the gas-phase dissociative electron attachment e⁻ + W(tBu)Cl5 → W(tBu)Cl4⁻ + Cl by PBE0-D3(BJ)//ωB97X-D3(BJ) (remark: not checked against measurements) → thermodynamic threshold (T = 0 K) -0.93 eV
gas-phase dissociative ionization e⁻ + AlHPh → AlH + Ph⁺ + 2 e⁻ by r2SCAN-D4//ωB97X-D3(BJ) (remark: not checked against measurements) → thermodynamic threshold (T = 0 K) 10.75 eV
gas-phase ion-pair formation e⁻ + SiHMe(OEt) → SiHMe⁻ + OEt⁺ (rearranged) + e⁻ by B2GP-PLYP-D3(BJ)//ωB97X-D3(BJ) (remark: not checked against measurements) → thermodynamic threshold (T = 0 K) 9.45 eV
the gas-phase ion-pair formation e⁻ + TiCl3(NSi2H6) → TiCl2(NSi2H6)⁺ (rearranged) + Cl⁻ + e⁻ by B2GP-PLYP-D3(BJ)//ωB97X-D3(BJ) (remark: not checked against measurements) → thermodynamic threshold (T = 0 K) 7.82 eV
gas-phase dissociative electron attachment e⁻ + Sn(NMe2)4 → Sn(NMe2)3⁻ + NMe2 by B2GP-PLYP-D3(BJ)//ωB97X-D3(BJ) (remark: not checked against measurements) → thermodynamic threshold (T = 0 K) 0.18 eV
gas-phase dissociative ionization e⁻ + AlMe(OMe)2 → AlMe(OMe) + OCH3⁺ (rearranged) + 2 e⁻ by CCSD(T)//ωB97X-D3(BJ) (remark: not checked against measurements) → thermodynamic threshold (T = 0 K) 12.15 eV
gas-phase reaction e + SiHClI → SiHI + Cl⁺ + 2e by B2GP-PLYP-D3(BJ)//ωB97X-D3(BJ) (remark: not checked against measurements) → thermodynamic threshold (T = 0 K) 16.22 eV
process e⁻ + SiH3(OAc) → SiH3 + OAc⁻ (dissociative attachment, gas phase) by B2GP-PLYP-D3(BJ)//ωB97X-D3(BJ) (remark: not checked against measurements) → thermodynamic threshold (T = 0 K) 1.67 eV
gas-phase dissociative ionization e⁻ + SiH(OEt)3 → Si(OEt)3 + H⁺ + 2 e⁻ by PBE0-D3(BJ)//ωB97X-D3(BJ) (remark: not checked against measurements) → thermodynamic threshold (T = 0 K) 17.55 eV
gas-phase reaction e + ZrCl3(OSiH3) → ZrCl2(OSiH3) + Cl⁺ + 2e by r2SCAN-D4//ωB97X-D3(BJ) (remark: not checked against measurements) → thermodynamic threshold (T = 0 K) 18.05 eV
gas-phase dissociative electron attachment e⁻ + ZrMe2 → ZrMe⁻ + CH3 by r2SCAN-D4//ωB97X-D3(BJ) (remark: not checked against measurements; a ground state's spin is unsure) → thermodynamic threshold (T = 0 K) 2.25 eV
the gas-phase dissociative electron attachment e⁻ + BF3(OMe2) → BF3⁻ + Me2O by r2SCAN-D4//ωB97X-D3(BJ) (remark: not checked against measurements) → thermodynamic threshold (T = 0 K) 0.99 eV
F⁻ loss from gaseous SnF4(py) upon electron attachment to leave SnF3(py), py: pyridine by r2SCAN-D4//ωB97X-D3(BJ) (remark: not checked against measurements) → thermodynamic threshold (T = 0 K) 1.49 eV
gas-phase dissociative ionization e⁻ + Ir(hfac)(CO) → Ir(hfac)⁺ + CO + 2 e⁻, hfac: hexafluoroacetylacetonato by PBE0-D3(BJ)//ωB97X-D3(BJ) (remark: not checked against measurements) → thermodynamic threshold (T = 0 K) 11.00 eV
electron-induced ion-pair dissociation of gaseous TiF2(NH3) into NH3⁺ and TiF2⁻ by ωB97M-V//ωB97X-D3(BJ) (remark: not checked against measurements) → thermodynamic threshold (T = 0 K) 10.25 eV
the gas-phase dissociative electron attachment e⁻ + HfF2Cl2 → HfF2Cl⁻ + Cl by r2SCAN-D4//ωB97X-D3(BJ) (remark: not checked against measurements) → thermodynamic threshold (T = 0 K) 4.22 eV
electron-impact cracking of W(CO)2(PH3) gas to W(CO)2⁺ + PH3 + 2e⁻ by CCSD(T)//ωB97X-D3(BJ) (remark: not checked against measurements; some of this molecule's thresholds have a large triples correction; a ground state's spin is unsure) → thermodynamic threshold (T = 0 K) 9.42 eV
the gas-phase ion-pair formation e⁻ + SbO(OH) → SbO⁺ + OH⁻ + e⁻ by r2SCAN-D4//ωB97X-D3(BJ) (remark: not checked against measurements) → thermodynamic threshold (T = 0 K) 10.23 eV
the gas-phase dissociative ionization e⁻ + ZnMe(nPr) → Zn(nPr)⁺ + CH3 + 2 e⁻ by r2SCAN-D4//ωB97X-D3(BJ) (remark: not checked against measurements) → thermodynamic threshold (T = 0 K) 9.80 eV
gas-phase ion-pair formation e⁻ + GaMe2(SMe) → GaMe2⁺ + SMe⁻ + e⁻ by PBE0-D3(BJ)//ωB97X-D3(BJ) (remark: not checked against measurements) → thermodynamic threshold (T = 0 K) 7.73 eV
the gas-phase dissociative electron attachment e⁻ + SiHMeCl2 → SiHCl2⁻ + CH3 by r2SCAN-D4//ωB97X-D3(BJ) (remark: not checked against measurements) → thermodynamic threshold (T = 0 K) 1.50 eV
electron-impact cracking of Mo(CO)5(OH2) gas to Mo(CO)5⁺ + H2O + 2e⁻ by r2SCAN-D4//ωB97X-D3(BJ) (remark: not checked against measurements) → thermodynamic threshold (T = 0 K) 9.31 eV
the gas-phase dissociative electron attachment e⁻ + AlCl2(OEt) → AlCl2 + OEt⁻ by PBE0-D3(BJ)//ωB97X-D3(BJ) (remark: not checked against measurements) → thermodynamic threshold (T = 0 K) 3.06 eV
gas-phase dissociative ionization e⁻ + NiCl2(NCMe) → NiCl2⁺ + MeCN + 2 e⁻, NCMe: acetonitrile by B2GP-PLYP-D3(BJ)//ωB97X-D3(BJ) (remark: not checked against measurements; a ground state's spin is unsure) → thermodynamic threshold (T = 0 K) 12.43 eV